Simulation summary

[LAK on r²SCAN geometries] amorphous In-Ga mixed oxide with a molar In-to-Ga ratio of 2:1, Ga atom (bonded to 5 O; 3.13 Å from the defect) at interstitial H (charge +1; as a hydroxyl; nearest metals Ga at 2.5 Å, In at 2.7 Å, In at 2.8 Å, Ga at 3.1 Å and In at 3.1 Å) (remark: such values missed their lab check; a learned potential made the glass; includes a lasting rearrangement of the glass): quadrupole coupling C_Q of ⁷¹Ga = 12.4 MHz
[DFT-r2SCAN] amorphous In-Ga mixed oxide with a molar In-to-Ga ratio of 1:5, Ga atom (neighbours O at 1.83, 1.84 and 1.87 Å; H at 1.62 Å; nearest metal Ga at 3.08 Å; 1.62 Å from the defect) at interstitial H (charge -1; as H on metal; nearest metals Ga at 1.6 Å, In at 2.0 Å, In at 3.3 Å, Ga at 3.4 Å and Ga at 3.5 Å) (remark: such values missed their lab check; a learned potential made the glass; usually not the lowest form at this charge; the sign means little, as η is near 1): quadrupole coupling C_Q of ⁷¹Ga = 8.8 MHz, field-gradient asymmetry η = 0.94